Q: What does DD-PBE0 on HSE06 geometries give for Cr_Si in disilicon dinitride oxide [Cmc2₁] (charge +1, spin 1/2, about C1 symmetry, nucleus: Cr with 1 O at 1.70 Å and 3 N at 1.75 to 1.77 Å, part of the defect and with the most spin) (remark: transition-metal guests' couplings missed their lab check; the orbital term is left out, and may be large)?
A: The ⁵³Cr isotropic HFCC a_iso is 20.3 MHz and the axial part (A∥ − A_iso)/2 of the ⁵³Cr hyperfine tensor is -20.4 MHz.